Compound & Space group & Functional & Result \\
\hline
LaVO4 & P21/c & r2SCAN & formation enthalpy -3.3 eV atom⁻¹ \\
hexagonal Na$_{6}$BeO$_{4}$(11$\bar{2}$0) slab & P6$_{3}$mc, no. 186 & r2SCAN+rVV10 & surface energy per unit area 0.8 J/m² \\
LiLaAs & P-6m2 & r2SCAN+rVV10 & largest local moment 0.30 μB; μ_0M_s 0.16 T; magnitude of the spin polarisation P at the Fermi energy 37 %; lowest energy among non-FM spin configurations, referenced to FM 6 meV per magnetic atom \\
cubic TiV$_{2}$O$_{4}$ & Fd$\bar{3}$m, no. 227 & r2SCAN+rVV10 & largest local moment 2.00 μB; μ_0M_s 0.00 T; lowest energy among non-FM spin configurations, referenced to FM -275 meV per magnetic atom \\
orthorhombic Mg$_{15}$Hf$_{48}$CrN$_{16}$ & Fmm2, no. 42 & r2SCAN & volume 18 Å³/atom \\
Ba4Zr3TiO12 & P4/mmm & HSE06 & theoretical band gap including spin-orbit coupling 3.37 eV; mass density 6.20 g/cm^3; E$_{compound}$ − E$_{competing}$ phases 13 meV atom⁻¹ \\
Na6Si2Se7 & C2/c & HSE06 & theoretical band gap 3.3 eV \\
monoclinic Ba$_{7}$CaGa$_{32}$O$_{56}$ & C2, no. 5 & r2SCAN & mass density 4.82 g/cm^3; E$_{compound}$ − E$_{competing}$ phases 26 meV atom⁻¹; atomization energy per atom 5.06 eV atom⁻¹ \\